First-principles data

Within r²SCAN+U ΔSCF, scaled to measurement, Y2SiO4(CO3) (No. 2) is found to have an est. first 4f-to-5d transition energy of Ce(III) in absorption of 3.61 eV.